At the DFT-LDA level, In₂N₄ScY (Cm) (-2% isotropic strain within the (100) plane) shows a calculated smallest direct gap of 1.328 eV.